First-principles data

compound  case  functional  remark  result
fully H-covered Si(111) (one terminal H per top Si)  Hf atom (in Cl3Hf; bonded to 3 Cl, and to Si of the surface) of the adsorbed product of the step Si-H* + HfCl4 → Si-HfCl3* + HCl, surface coverage 0.87 nm⁻²  PBEsol ΔSCF on r²SCAN+rVV10 geometries  its lab check passed, but had no case like this; its calibration, in a metal, may not carry over; the product may have lower forms; less sure, as electrons probably drifted into a level that the hole pulls down; less sure for a transition metal in a compound  BE(Hf 4f7/2) relative to E_vac of the surface prior to adsorption (single-line experimental calibration) 21.45 eV
OH-terminated amorphous HfO2 (6.7 OH nm⁻²)  Hf atom (bonded to 4 F, and to 3 O of the surface) of intact adsorbed HfF4, surface coverage 0.84 nm⁻²  HSE06 ΔSCF on r²SCAN+rVV10 geometries  its lab check passed, but had no case like this; one small patch, and a learned potential made the glass; its calibration, in a metal, may not carry over; less sure for a transition metal in a compound  BE(Hf 4f7/2) relative to E_vac of the surface prior to adsorption (single-line experimental calibration) 22.01 eV
dried a-SiO2 slab with a free OH coverage of 1.4 nm⁻² and strained Si exposed at the surface  Hf atom (bonded to 4 Br, and to O of the surface) of intact adsorbed HfBr4, surface coverage 0.69 nm⁻²  r²SCAN ΔSCF on r²SCAN+rVV10 geometries  its lab check passed, but had no case like this; one small patch, and a learned potential made the glass; the surface is metastable, as it has a lower form; its calibration, in a metal, may not carry over; at best metastable, as a reacted form is lower; less sure for a transition metal in a compound  BE(Hf 4f7/2) relative to E_vac of the surface prior to adsorption (single-line experimental calibration) 23.21 eV
bare Ru(0001)  Hf atom (bonded to 4 O, and to Ru of the surface) of intact adsorbed Hf(OMe)4, coverage 0.99 per nm²  RPBE ΔSCF on r²SCAN+rVV10 geometries  its lab check passed, but had no case like this; its calibration, in a metal, may not carry over; less sure for a transition metal in a compound  BE(Hf 4f7/2) relative to the Fermi edge with single-line experimental calibration 15.12 eV
clean α-Al2O3(0001)  Hf atom (in Cl2Hf; bonded to 2 Cl, and to 4 O of the surface) of the adsorbed product of the step HfCl3* → HfCl2* + Cl* (earlier: HfCl4 dissociates at its bond to Cl), surface coverage 0.73 nm⁻²  r²SCAN ΔSCF on r²SCAN+rVV10 geometries  its lab check passed, but had no case like this; its calibration, in a metal, may not carry over; the product may have lower forms; less sure for a transition metal in a compound  BE(Hf 4f7/2) relative to E_vac of the surface prior to adsorption (single-line experimental calibration) 22.56 eV
adsorbate-free Cu (111) facet  Hf atom (in Cl3Hf; bonded to 3 Cl, and to Cu of the surface) of the adsorbed product of the step HfCl4 → HfCl3* + Cl*, surface coverage 1.14 nm⁻²  RPBE ΔSCF on r²SCAN+rVV10 geometries  its lab check passed, but had no case like this; its calibration, in a metal, may not carry over; the product may have lower forms; less sure for a transition metal in a compound  BE(Hf 4f7/2) relative to the Fermi edge with single-line experimental calibration 15.96 eV
adsorbate-free Mo (110) facet  Hf atom (bonded to 3 N and 5 C) of intact adsorbed HfCp(NMe2)3, surface coverage 0.89 nm⁻²  r²SCAN ΔSCF on r²SCAN+rVV10 geometries  its lab check passed, but had no case like this; its calibration, in a metal, may not carry over; less sure for a transition metal in a compound  BE(Hf 4f7/2) relative to the Fermi edge with single-line experimental calibration 15.76 eV
clean (-111)-oriented monoclinic ZrO2 surface  Hf atom (in C6H18HfN3; bonded to 3 N, and to 3 O of the surface) of the adsorbed product of the step Hf(NMe2)4 → Hf(NMe2)3* + NMe2*, surface coverage 0.75 nm⁻²  HSE06 ΔSCF on r²SCAN+rVV10 geometries  its lab check passed, but had no case like this; its calibration, in a metal, may not carry over; the product may have lower forms; less sure for a transition metal in a compound  BE(Hf 4f7/2) relative to E_vac of the surface prior to adsorption (single-line experimental calibration) 20.90 eV
adsorbate-free Ir (111) facet  Hf atom (bonded to 3 N and 5 C) of intact adsorbed HfCp(NMe2)3, surface coverage 0.98 nm⁻²  PBEsol ΔSCF on r²SCAN+rVV10 geometries  its lab check passed, but had no case like this; its calibration, in a metal, may not carry over; less sure for a transition metal in a compound  BE(Hf 4f7/2) relative to the Fermi edge with single-line experimental calibration 15.71 eV
bare Rh(111)  Hf atom (in C6H18HfN3; bonded to 3 N, and to 3 Rh of the surface) of the adsorbed product of the step Hf(NMe2)4 → Hf(NMe2)3* + NMe2*, coverage 1.01 per nm²  PBEsol ΔSCF on r²SCAN+rVV10 geometries  its lab check passed, but had no case like this; its calibration, in a metal, may not carry over; the product may have lower forms; less sure for a transition metal in a compound  BE(Hf 4f7/2) relative to the Fermi edge with single-line experimental calibration 14.76 eV
Si0.5Ge0.5(100)-(2×1), with one H on each dimer atom  Hf atom (in Cl3Hf; bonded to 3 Cl, and to Si of the surface) of the adsorbed product of the step Si-H* + HfCl4 → Si-HfCl3* + HCl, coverage 0.82 per nm²  HSE06 ΔSCF on r²SCAN+rVV10 geometries  its lab check passed, but had no case like this; one random arrangement of the alloy; its calibration, in a metal, may not carry over; the product may have lower forms; less sure, as electrons probably drifted into a level that the hole pulls down; less sure for a transition metal in a compound  BE(Hf 4f7/2) relative to E_vac of the surface prior to adsorption (single-line experimental calibration) 21.52 eV
GaN(0001), with OH on three in four of the top Ga atoms and H2O on the rest  Hf atom (in Cl3Hf; bonded to 3 Cl, and to 3 O of the surface) of the adsorbed product of the step O-H* + HfCl4 → O-HfCl3* + HCl, coverage 0.95 per nm²  r²SCAN ΔSCF on r²SCAN+rVV10 geometries  its lab check passed, but had no case like this; the slab has an unscreened polarization field; the surface is metastable, as it has a lower form; the slab's own field lowers the top's lines by roughly 0.2 eV against the substrate's; its calibration, in a metal, may not carry over; the product may have lower forms; less sure for a transition metal in a compound  BE(Hf 4f7/2) relative to E_vac of the surface prior to adsorption (single-line experimental calibration) 22.04 eV
hydroxyl-terminated MgO(111) with 13.1 bridging OH groups per square nanometer  Hf atom (in C6H18HfN3; bonded to 3 N, and to 3 O of the surface) of the adsorbed product of the step O-H* + Hf(NMe2)4 → O-Hf(NMe2)3* + HNMe2, surface coverage 1.09 nm⁻²  r²SCAN ΔSCF on r²SCAN+rVV10 geometries  its lab check passed, but had no case like this; its calibration, in a metal, may not carry over; the product may have lower forms; less sure for a transition metal in a compound  BE(Hf 4f7/2) relative to E_vac of the surface prior to adsorption (single-line experimental calibration) 18.15 eV
β-Si3N4 (0001) facet functionalized with NH2 at 6.0/nm² and NH at 6.0/nm²  Hf atom (in HfI3; bonded to 3 I, and to 4 N of the surface) of the adsorbed product of the step N-H* + HfI4 → N-HfI3* + HI, surface coverage 0.67 nm⁻²  PBEsol ΔSCF on r²SCAN+rVV10 geometries  its lab check passed, but had no case like this; its calibration, in a metal, may not carry over; the product may have lower forms; less sure for a transition metal in a compound  BE(Hf 4f7/2) relative to E_vac of the surface prior to adsorption (single-line experimental calibration) 19.81 eV
gaseous hafnium tetraiodide (HfI4)  Hf atom (bonded to 4 I), isolated gas-phase molecule  r²SCAN ΔSCF on r²SCAN+rVV10 geometries  its lab check passed, but lacked some of these elements; its calibration, in a metal, may not carry over; less sure for a transition metal in a compound  Hf 4f7/2 ionization potential (IP, relative to vacuum, aligned to one experimental line) 23.29 eV
adsorbate-free W (110) facet  Hf atom (bonded to 4 N) of intact adsorbed Hf(NMe2)4, surface coverage 0.88 nm⁻²  RPBE ΔSCF on r²SCAN+rVV10 geometries  its lab check passed, but had no case like this; its calibration, in a metal, may not carry over; at best metastable, as a reacted form is lower; less sure for a transition metal in a compound  BE(Hf 4f7/2) relative to the Fermi edge with single-line experimental calibration 14.94 eV
TiN(111), with a full layer of NH in the places of the next N  Hf atom (in Cl3Hf; bonded to 3 Cl, and to 3 N of the surface) of the adsorbed product of the step N-H* + HfCl4 → N-HfCl3* + HCl, coverage 1.08 per nm²  PBEsol ΔSCF on r²SCAN+rVV10 geometries  its lab check passed, but had no case like this; an idealized termination; its calibration, in a metal, may not carry over; the product may have lower forms; less sure for a transition metal in a compound  BE(Hf 4f7/2) relative to the Fermi edge with single-line experimental calibration 15.82 eV